1. S2Sb2Te (R3m, no. 160): LAK (remark: doubtful) directionally averaged hole effective mass (harmonic mean) 1.041 m_e
2. O4Pb2Si (I4/mmm, no. 139): DFT-PBEsol directionally averaged hole effective mass (harmonic mean) 0.802 m_e
3. CaHgNaSb (F-43m, no. 216): mTASK directionally averaged hole effective mass (harmonic mean) 0.172 m_e
4. F6LiRbTe (P312, no. 149): DFT-PBEsol (remark: doubtful) directionally averaged hole effective mass (harmonic mean) 6.945 m_e